Calculated properties

HfO2 (amorphous) contacted on both sides by TiN(001), O atom (bonded to 3 Hf at 2.01 to 2.20 Å; 3.1 Å from the defect's centre; 4.3 Å into the amorphous HfO2 from the electrode's outer plane) at interstitial N (2.2 Å into the amorphous HfO2 from the electrode's outer plane) in a stack; LAK ΔSCF on r²SCAN geometries (remark: atoms' shifts narrowly missed their lab check; one small model of the interface; the stack has a lower, rebuilt form; includes a wider rearrangement of the stack; the oxide's binding energies are probably too high); O 1s core-electron binding energy (CEBE) from the Fermi level, with one-line calibration to experiment: 530.46 eV
diffusion of the Ti vacancy in bulk C54 TiSi2; r²SCAN+rVV10 (remark: the same calculation in r2SCAN missed its lab check); migration activation energy: 3.91 eV
molecular N2 interstitial defect in amorphous InZnO (In/Zn = 1/5), at a void-edge site hosting molecular N2 at q = 0, neither N coordinated to a metal, E_F = E_C, N2 gas reference; DD-PBE0 (remark: a learned potential made the glass; not checked against measurements; without dispersion; one site in one model; includes a lasting rearrangement of the glass); E^f (q = 0): 1.89 eV
AlN, vacancy–S complex (VAl–SN), charge -1, spin 1/2, about C1 symmetry, nucleus: Al with 4 N at 1.87 to 1.89 Å, 1.87 Å from the atom with the most spin; HSE06 (remark: the isotropic part lacks core polarization); ²⁷Al isotropic hyperfine coupling constant: -29.9 MHz; ²⁷Al anisotropic hyperfine constant b (A∥ = a + 2b): 1.06 MHz
amorphous indium gallium zinc oxide with an atomic ratio of In:Ga:Zn = 1:4:1, O atom (neighbours Ga at 1.81 Å (which has 4 O), Zn at 2.03 Å (4 O), In at 2.12 Å (6 O)), quenched structure 6, no defects, broadening of 1 eV, energy axis shifted so the ZnO peak matches experiment; LAK with a full core hole on r²SCAN geometries (remark: not checked against measurements; a learned potential made the glass); O K-edge XAS peak cross-section (1st of 2 peaks): 1.10 Mb; maximum cross-section σ_max of O K-edge absorption peak 2 of 2: 0.71 Mb
N on O's site with added H near the interface of amorphous Al2O3 on amorphous InGaZnO4, 6.6 Å into the amorphous InGaZnO4 from interface 2; HISS (remark: one site in one model; includes a wider rearrangement of the stack; an unsure charge correction; its depth differs with its charge; not checked against measurements); H binding energy at fixed charge state q = +2 (free-atom reference, positive = bound): 5.20 eV
OH-terminated α-cristobalite SiO2(101) with 4.9 single Si-OH groups per nm², band of the C-C stretch of CH bonded to two C and Hf (the lower in wavenumber of 2 such; 2 modes per cell) at the reacting site after the step O-H* + HfCp2Me2 → O-Hf(C5H5)2Me* + CH4, A_cell = 1.6 nm²; PBEsol (remark: not checked against measurements; the product may have lower forms; rough, from few k-points); IR band intensity per simulation cell (sum over both field directions parallel to the surface): 0.7 km/mol
hexagonal Ru (P63/mmc, No. 194), unsupported (11-20) film with a thickness of 0.68 nm, made, slab of 5 atomic layers, ordered F adlayer (5 atoms/nm²) on the top surface, 300 K, transport along [0001]; PBEsol on rescaled r²SCAN geometries (remark: not checked against measurements; functionals differ widely on its moments); ballistic conductance divided by width (G_b/W): 9.51 G₀/nm; ballistic Landauer conductance per cross-sectional area G/A: 1.09 ×10¹⁵ S/m²; Sharvin conductance per unit area relative to the bulk value: 0.646; conductivity ratio σ/σ_bulk assuming equal, constant relaxation times: 0.236; fraction of the adsorbate-free film's ballistic conductance along the same lattice direction: 0.766
reaction of HF with In(OH)2(H2O)–AsH2 (model compound for InAs) that cleaves the In–As linkage in aqueous solution, with 1 additional explicit H₂O, etchant 1 mol/L, path beginning with the incoming ligand binding to the metal; ωB97M-V/SMD//B3LYP-D4 (remark: this method missed its lab check; includes the metal's uptake of water; the metal may hold too few waters); ΔE_el(separated reactants → reactant complex): -73.4 kJ mol⁻¹; TS1 electronic energy relative to infinitely separated reactants (In-F bond forming, H transferring): -42.5 kJ mol⁻¹; first-intermediate electronic energy (after the metal binds a new group other than water, before bond cleavage) referenced to the reactants at infinite separation: -90.0 kJ mol⁻¹; electronic energy ΔE of the second TS (transfer of 3 H) measured from the separated reactants: 31.5 kJ mol⁻¹; E_el(INT2) − E_el(separated reactants) with the bond intact and a new non-H2O ligand on the metal: -26.1 kJ mol⁻¹; third-step (In–As bond scission) transition-state electronic energy relative to the reactants at infinite separation: -13.0 kJ mol⁻¹
near-interfacial O_i defect in an a-HfO2/a-In3GaZn2O8 stack, 1.4 Å into amorphous HfO2 from interface 2, bonded to 2 Hf + 1 O at charge 0 and to 2 Hf + 1 Zn at charge -2; HSE06 (remark: one site in one model; the defect moves or rebonds away from this site; not converged with the cell's size; this method missed its lab check; includes rebonding); ΔQ = (Σ m_i ΔR_i²)^½ between charge states 0 and -2: 23.9 amu^½ Å
polar orthorhombic HfO2 (Pca21, No. 29), Al dopant on a Hf site (AlHf), total magnetic moment 1 μB for q = 0 and 0 μB for q = -1; HSE06 + one-dimensional multiphonon theory (remark: the same atoms are lower as another defect; from an extrapolated curve; near or past the s-wave limit, so it only shows fast capture; such values missed their lab check badly, and real capture can be far faster); hole trapping cross-section at 300 K, direct multiphonon mechanism, trap charge -1 before capture: 2.1e-13 cm²; hole trapping cross-section at 150 K, direct multiphonon mechanism, trap charge -1 before capture: 4.4e-13 cm²; hole trapping cross-section at 450 K, direct multiphonon mechanism, trap charge -1 before capture: 1.3e-13 cm²; direct multiphonon hole capture coefficient at 300 K for the defect in charge state -1: 1.3e-06 cm³/s; E_a(σ_p) near 300 K, q = -1 before capture: -0.03 eV
lattice diffusion of Ti in fcc Ir; PBEsol (remark: the same calculation in r2SCAN missed its lab check); excess energy of Ti on a substitutional site over the most favorable Ti configuration there: 0.00 eV; relative energy of the substitutional Ti–vacancy pair on Ir sites, referenced to the most stable Ti state there: 1.83 eV